Within RPBE on r²SCAN geometries, lithium diffusion by exchange with a vacancy in ZrC (zirconium(IV) carbide) in Fm-3m (on Zr's site, paired with a vacancy of Zr) (remark: not checked against measurements) is found to have a vacancy–solute binding energy, positive for attraction of 2.93 eV. Within RPBE on r²SCAN geometries, rhodium diffusion by exchange with a vacancy in HfB2 (hafnium diboride) in P6/mmm (on Hf's site, paired with a vacancy of Hf) (remark: not checked against measurements; may not be converged with the cell's size) is found to have a vacancy–solute binding energy, positive for attraction of 0.42 eV. Cadmium diffusion by exchange with a vacancy in RuAl (ruthenium monoaluminide) in Pm-3m (on Al's site, paired with a vacancy of Al) was studied in optB86b-vdW on r²SCAN geometries (remark: not checked against measurements; a structure wasn't relaxed in its final electronic state; the vacancy wasn't relaxed in its final electronic state; in the lowest pair an atom of Ru has filled the Al vacancy and left its own site empty), where its vacancy–solute binding energy, positive for attraction equals 0.54 eV. Within RPBE on r²SCAN geometries, gold diffusion by exchange with a vacancy in NbC (columbium carbide) in Fm-3m (on C's site, paired with a vacancy of C) (remark: not checked against measurements; the ideal crystal is unstable in this method) is found to have a vacancy–solute binding energy, positive for attraction of 0.02 eV. Within optB86b-vdW on r²SCAN geometries, yttrium diffusion by exchange with a vacancy in IrO2 (iridium(IV) oxide) in P4_2/mnm (on Ir's site, paired with a vacancy of Ir) (remark: not checked against measurements; a structure wasn't relaxed in its final electronic state) is found to have a vacancy–solute binding energy, positive for attraction of 0.37 eV. Within DFT-r2SCAN, antimony diffusion by exchange with a vacancy in HfN (hafnium(III) nitride) in Fm-3m (on Hf's site, paired with a vacancy of Hf) (remark: not checked against measurements) is found to have a vacancy–solute binding energy, positive for attraction of 0.48 eV. Rhodium diffusion by exchange with a vacancy in TiAl3 (titanium trialuminide) in I4/mmm (starting from Rh on Al's site and a vacancy of Al, whose lowest pair has Rh moved to Ti's site) was studied in optB86b-vdW on r²SCAN geometries (remark: not checked against measurements; the host rearranges differently round the pair and the lone vacancy), where its vacancy–solute binding energy, positive for attraction equals 0.59 eV. Cadmium diffusion by exchange with a vacancy in Ni3Si (trinickel silicide) in Pm-3m (on Ni's site, paired with a vacancy of Ni) was studied in optB86b-vdW on r²SCAN geometries (remark: not checked against measurements), where its vacancy–solute binding energy, positive for attraction equals 0.44 eV.